Calculated properties

mBEEF run on calcium indium lead bromide (CaIn2PbBr6) (space group R3, no. 146) finished: mh* (harmonic average over directions) = 3.089 m_0
BEEF-vdW run on RhPoBr (space group C2/m, no. 12) finished: mh* (harmonic average over directions) = 1.050 m_0, isotropic shear modulus μ (Hill approximation) = 10.38 GPa, Young's modulus E in the Hill approximation = 25.93 GPa, Poisson's ratio (Voigt–Reuss–Hill average) = 0.250